Calculated properties

DD-r2SCANH with spin-orbit coupling gives Ba2SiS4 (space group P21/m) a calculated band-gap energy of 4.90 eV.
r2SCAN gives Ti3Al7Ge2 (space group C2/m, #12) a volume of 15.5 Å3/atom.
r2SCAN, against HSE06's band edges predicts that interstitial H in NdVO4 (space group P21/c) (remark: 4f levels left out) has a donor transition level below the conduction band minimum of 1.33 eV, an acceptor ionization energy ΔEA from the valence band edge of 4.80 eV, a trap depth of the deepest defect level, relative to the nearest band edge of 1.33 eV and a formation energy of H_i⁺ at the VBM relative to H2 gas of -2.32 eV.
r2SCAN gives RaNi2P4 (space group Immm, #71) a net spin moment of 0.00 μ_B/atom.